Computed values

r²SCAN run on ZnCu2SiS2Se2 (#42) finished: calculated smallest valence-to-conduction band gap at the same k-point = 1.213 eV
MACE-MPA-0 (machine-learned potential) run on Bi2SiO5 (#36), biaxially strained by -0.5% in the (100) plane finished: mean atomic volume = 14 Å^3/atom
HSE06 run on Cu2AuPtPd (#8) finished: DOS within ~0.4 eV of E_F = 0.278 states/eV per atom
HSE06+D3(BJ) run on ordered Hf0.5Zr0.5SnSe2Te2 (#12) finished: DOS within ~0.4 eV of E_F = 0.126 states/eV per atom, ΔH_mix relative to HfSnSe2Te2 (P-3m1) and ZrSnSe2Te2 (P-3m1) = 0.243 meV/atom
SevenNet-l3i5 (machine-learned potential) run on NiCoGeSi3 (#160), uniaxial strain ε = +0.8% along [0001] (remark: without LO-TO splitting) finished: highest phonon wavenumber at q = 0 (without LO–TO splitting) = 357 cm⁻¹
HSE06 run on ordered Ca2Ta0.5Nb0.5N3 (#5) finished: frequency of the lowest Γ-point optical mode (negative values denote imaginary frequencies) = 68.59 cm⁻¹
r²SCAN run on Hf2RuAl3 (R-3m) finished: DOS within ~0.2 eV of E_F = 0.728 states/eV per atom, Drude plasma energy ħω_p averaged over directions = 4.029 eV, bare in-plane plasma frequency ω_p,ab = 3.865 eV, c-axis Drude plasma frequency = 4.339 eV, direction-averaged ρλ = 12.42 10⁻¹⁶ Ω m², ρλ perpendicular to the c-axis = 13.47 10⁻¹⁶ Ω m²
r2SCAN+SOC run on Cu5Ag (#189), keeping the AgZn5 lattice finished: DOS within ~0.2 eV of E_F = 0.316 states/eV per atom
WC run on Ir2TaTi3 (#65) finished: DOS within ~0.2 eV of E_F = 0.582 states/eV per atom
PET-OMAD-S (machine-learned potential) run on ScAgZnAl (F-43m) finished: longitudinal wave speed c_L in a polycrystal = 4.679 km/s, shear sound speed (polycrystalline) = 2.240 km/s, Θ_D (elastic) = 294.5 K
optB88-vdW run on HfTa2CN2 (Immm) finished: mean atomic volume = 11 Å^3/atom
HSE06 run on Ni2LaP2 (#139) finished: DOS within ~0.2 eV of E_F = 0.271 states/eV per atom
LDA run on ordered CaS0.75Se0.25 (#123), at 1 GPa finished: mean atomic volume = 22 Å^3/atom
r²SCAN run on Cd2CaAs2 (#164) finished: calculated band gap = 0.8 eV
GGA-PBEsol run on NiCoTiHf (#38), keeping the HfZrCoNi lattice (remark: without LO-TO splitting) finished: highest phonon wavenumber at q = 0 (without LO–TO splitting) = 214 cm⁻¹
vdW-DF-cx run on La2MgO4 (#74) (remark: doubtful: it includes the strain energy of another functional's geometry) finished: formation enthalpy = -3.2 eV/atom